With DFT-HSE06, we obtain for CsRbCdFeH6 (P3m1) (on the lattice of CsRbMgFeH6) a bulk modulus K of 29 GPa. Calculations on C22F14 (C2/m) with PBEsol+D3(BJ) (remark: doubtful) yield a harmonic average of the effective mass of holes over crystal directions of 1.215 mₑ. Calculations on ordered ZrNBr0.25Cl0.25I0.5 (C2) with rev-vdW-DF2 yield a relative energy vs. Fmm2 ordering of -7.570 meV/atom. Calculations on BaTa4C6 (P4/mmm) with CHGNet 0.3.0 (machine-learned potential) yield a cell volume per atom of 15.2 Å^3/atom. Calculations on Fe3Co2PdNi6 (Pmm2) with TM (remark: doubtful: it includes the strain energy of another functional's geometry) yield a formation enthalpy of -0.06 eV atom⁻¹. Calculations on ordered Rh3Al2.5Ga1.5 (Pm) with DFT-r2SCAN yield a mass density of 7.778 g/cm3, a nearest-neighbor distance averaged over all atoms of 2.515 angstrom, an a-axis lattice constant of 7.179 angstrom, a b-axis lattice constant of 4.185 angstrom, a unit-cell edge length c of 7.254 angstrom and an angle between the a and c axes of the conventional cell of 109.6 deg. Calculations on Pb4CGe3 (P3m1) with DFT-HSE06 yield an electronic density of states near the Fermi level (within about 0.2 eV) of 0.240 states/eV per atom. With DFT-PBEsol, we obtain for Cr4ZrSe8 (P-3m1) (FM spin arrangement) an electronic density of states near the Fermi level (within about 0.4 eV) of 0.428 states/eV per atom, a spin polarization near the Fermi level of 52.18 % and a maximum spin magnetic moment on a single atom of 2.739 Bohr magnetons. Calculations on TlBi2 (P6/mmm) with DFT-PBEsol yield an electronic density of states near the Fermi level (within about 0.2 eV) of 0.468 states/eV per atom and a mean magnitude of the group velocity on the Fermi surface of 10.76 10⁵ m/s. With r2SCAN+D3(BJ)-ATM, we obtain for ordered RbTe0.5Se0.5S2 (P1) (uniaxial [001] strain of -2.4%) an energy difference ΔE with respect to the unstrained lattice of 0.973 meV/atom and a uniaxial stress (tension positive) of -0.423 GPa. With DFT-r2SCAN, we obtain for Y3Tl (Pm-3m) (under biaxial strain of -1.5% in the (111) plane) a frequency of the lowest Γ-point optical mode (negative values denote imaginary frequencies) of 80.62 cm^-1. Calculations on SrPb5Se6 (C2/m) with PET-OMat-S (machine-learned potential) yield a formation enthalpy of -0.81 eV atom⁻¹.